{"formula": "Wulff-shaped particle of cubic P-43m HfO2", "case": "bare, from bulk and surface energies alone", "xc": "r2SCAN on r2SCAN+rVV10 geometries", "remark": "the same calculation in r2SCAN+rVV10 missed its lab check; rests on films that keep their phase only while their symmetry is held; rough under about 2 nm", "equivalent sphere diameter below which it is more stable than the monoclinic (P21/c) phase (at that phase's density) [nm]": 1.2}
{"formula": "a Wulff-shaped particle of tetragonal (P42/nmc) Hf0.5Zr0.5O2", "case": "with water at a chemical potential of -1.5 eV from a free molecule's energy at 0 K, from bulk and surface energies alone", "xc": "r2SCAN+rVV10", "remark": "this method missed its lab check; rough under about 2 nm", "equivalent sphere diameter below which it is more stable than the monoclinic (P21/c) phase (at that phase's density) [nm]": 0.67}
{"formula": "Wulff-shaped particle of cubic (Fm-3m) ZrO2", "case": "bare, from bulk and surface energies alone", "xc": "LDA on r2SCAN+rVV10 geometries", "remark": "the same calculation in r2SCAN+rVV10 missed its lab check; rests on films that keep their phase only while their symmetry is held", "equivalent sphere diameter below which it is more stable than the monoclinic (P21/c) phase (at that phase's density) [nm]": 2.3}